Computed values

clean GaAs(110), surface As atom (bonded to 3 Ga; level with the surface's top heavy atom; one of 6 alike) by PBEsol ΔSCF on r2SCAN+rVV10 geometries → core-level As 3d5/2 binding-energy shift (relative to the substrate's own line) -0.19 eV